{"formula": "reaction Ti(N(CH3)2)(NH2)(Cp)* → Ti(HN(CH3)2)Cp(NH)* on N/Ti-terminated TiN(100)", "xc": "optB88-vdW//rev-vdW-DF2", "remark": "this method puts whole depositions too far uphill", "reaction energy for separately adsorbed reactants and products [eV]": 1.14}